Computed values

Within r2SCAN meta-GGA, the 10 O atoms (those within 4 Å of the defect) at an O vacancy (charge 0; the missing O was bonded to 3 Ga; nearest metals Ga at 1.5 Å, Ga at 1.6 Å, Ga at 2.3 Å, In at 3.5 Å and Ga at 3.7 Å) in amorphous In-Ga oxide (In:Ga = 1:5) (remark: not checked against measurements; a learned potential made the glass) is found to have an average O 1s XPS binding-energy shift (initial-state approximation, referenced to the same atoms without the defect) of -0.09 eV.
the reaction HCOOH* + Cl* → HCOO* + HCl* on Ir(111) precovered with 7.8 Cl per nm² (1.03 nm² cell) was studied in RPBE//rev-vdW-DF2 (remark: the search may have missed a lower arrangement of the layer; it binds differently on the clean surface), where its change in transition-state energy from the clean surface, with both energies relative to the gas equals 2.47 eV.